Computed values

Within r2SCAN, Ca3LaSn12 (P4/mmm) is found to have an E_f of -0.4 eV per atom.

Ta2NiSe4S2 (C2/m) was studied in r2SCAN+rVV10, where its E_f equals -0.8 eV per atom.

Within r2SCAN, Y2Co2Al (C2/c) is found to have an E_f of -0.3 eV per atom.

orthorhombic Ba₂InSe₅Te (#36) was studied in r2SCAN+rVV10, where its E_f equals -1.3 eV per atom.

Within r2SCAN, rhombohedral Ag₂F₆ScTl (#148) is found to have an E_f of -2.5 eV per atom.

Within r2SCAN, trigonal CaCs₃F₉Zn₂ (#164) is found to have an E_f of -3.1 eV per atom.

CsLi2YI6 (P1) was studied in r2SCAN+rVV10, where its E_f equals -1.5 eV per atom.

monoclinic Ce₂K₃S₆Tl (#12) was studied in r2SCAN+rVV10, where its E_f equals -1.7 eV per atom.

Within r2SCAN+rVV10, Sm(NH2SO3)3·H2O (P-1) is found to have an E_f of -1.3 eV per atom.

rhombohedral Ca₃Cu₂Ni₇ (#166) was studied in r2SCAN, where its E_f equals -0.1 eV per atom.

Within r2SCAN, monoclinic CuF₈K₂Rb (#10) is found to have an E_f of -2.1 eV per atom.

hexagonal FeGe₂Hf₆ (#189) was studied in r2SCAN, where its E_f equals -0.5 eV per atom.

hexagonal Mn₃SbTe₃ (#176) was studied in r2SCAN+rVV10, where its E_f equals -0.4 eV per atom.

Within r2SCAN, monoclinic CuHfInS₃ (#11) is found to have an E_f of -1.1 eV per atom.

Within r2SCAN+rVV10, Sn3AsSe2 (I4/mmm) is found to have an E_f of -0.3 eV per atom.

Within r2SCAN+rVV10, triclinic C₁₈H₁₃N₃O (#2) is found to have an E_f of 0.0 eV per atom.

Within r2SCAN+rVV10, rhombohedral CrMn₂Te₆V (#146) is found to have an E_f of -0.5 eV per atom.

cubic Bi₃O₈Re (#199) was studied in r2SCAN, where its E_f equals -1.5 eV per atom.

cubic Cl₁₂Na₃Sn₄ (#204) was studied in r2SCAN+rVV10, where its E_f equals -1.4 eV per atom.

Within r2SCAN+rVV10, monoclinic Ba₂PSbZn (#11) is found to have an E_f of -1.1 eV per atom.

Within r2SCAN, orthorhombic IrNbPtV (#47) is found to have an E_f of -0.6 eV per atom.

cubic Cr₃Ni (#223) was studied in r2SCAN, where its E_f equals 0.1 eV per atom.

monoclinic Ba₆NPd₂ (#14) was studied in r2SCAN, where its E_f equals -0.4 eV per atom.

Within r2SCAN+rVV10, C6H11Cd2Cl5N2O3 (P-1) is found to have an E_f of -0.7 eV per atom.

Within r2SCAN, tetragonal Pt₄VZn₃ (#123) is found to have an E_f of -0.6 eV per atom.

Within r2SCAN, orthorhombic Nb₅Sc (#65) is found to have an E_f of 0.1 eV per atom.

cubic CoHf₂ (#227) was studied in r2SCAN, where its E_f equals -0.2 eV per atom.

Within r2SCAN, monoclinic F₈Li₂NaSi (#10) is found to have an E_f of -3.0 eV per atom.

monoclinic Cl₈CrIn₃Tl₃ (#12) was studied in r2SCAN+U+rVV10, where its E_f equals -1.0 eV per atom.

AgBrCl (Cm) was studied in r2SCAN+rVV10, where its E_f equals -0.4 eV per atom.

ScRh3Sn2 (P-3m1) was studied in r2SCAN, where its E_f equals -0.7 eV per atom.

In4GaS6 (Cc) was studied in r2SCAN+rVV10, where its E_f equals -0.6 eV per atom.